First-principles data

## AlB5N6 (Amm2), at 1.5 GPa
GFN1-xTB (tight binding) results
mean electron effective mass: 0.88 m_e

## ordered Si₀.₅Sn₀.₅ (P6₃mc), biaxially strained by -0.5% in the (0001) plane
HSE06 results
calculated band gap: 0.79 eV

## AlBN₂ (R3m)
r2SCAN results
calculated smallest direct gap: 4.540 eV

## ordered Ga₀.₈Al₀.₂As (R3m), keeping the Ga₄AlP₅ lattice
PBE results
hole mass (harmonic mean over directions): 0.156 m_e

## La2Au4AgPb (R-3m)
PBE results
lattice constant a: 5.132 Å
lattice constant c: 25.23 Å
density: 11.95 g/cm³
mean distance to the nearest neighbour: 3.071 Å

## In₂AlP₃ (P3m1)
GW (G0W0@PBE) results
calculated band gap: 1.77 eV

## TiNbN2 (P2/m)
LDA results
mean distance from the Ti site to its 6 nearest neighbours: 2.103 Å

## GaB₇N₈ (Imm2), at 0.5 gigapascals
GFN1-xTB (tight binding) results
volume: 10.1 Å³/atom

## Hf₂ZrSiO₈ (Cm), at 10 gigapascals
HSE06@PBE results
calculated smallest direct gap: 5.564 eV

## SbVSe₂Te₂ (P2/m), ε_biax = +2% in the (100) plane, all other strains zero
PBEsol results
density of states within about 0.4 eV of the Fermi level: 0.508 states/eV per atom
largest spin moment on one atom: 1.106 μB
mean in-plane stress, positive in tension: 2.196 GPa

## InB3Sb4 (Pm)
PBEsol results
density of states within about 0.2 eV of the Fermi level: 0.157 states/eV per atom

## ordered Hf₀.₂₅Zr₀.₇₅O₂ (C222)
r2SCAN+D3(BJ)-ATM results
mean electronic relative permittivity: 4.059
long-wavelength refractive index (mean over directions): 2.015